Computed values

Ge2SiAs2 (space group C2/m), (201) surface; r2SCAN; work function Φ: 5.11 eV
TiNb$_{3}$O$_{6}$ (space group R-3); r2SCAN; ρ: 5.37 g/cc; energy relative to competing phases: -53 meV atom⁻¹; atomisation energy per atom: 6.89 eV/atom
Sc$_{2}$In$_{2}$N (space group R-3m); r2SCAN; V/N: 19.0 Å3/atom
PbBi$_{2}$Te$_{2}$Se$_{2}$ (space group R-3m); HSE06+D3; calculated min. direct gap: 0.44 eV; ρ: 8.27 g/cc; energy relative to competing phases: 0 meV atom⁻¹